Calculations on the second transition state for Si–O bond cleavage in the SiO2 cluster model Si(OH)3-OSi(OH)2F by HF and H3O⁺ in aqueous solution (3 further explicit waters, etchant at 1 mol/L, its parts already together, associative path; at this point: H transfer) with B3LYP-D4/C-PCM yield a Si-O distance (bond to the leaving group) of 1.872 Å and a magnitude of the imaginary frequency of 523 cm-1.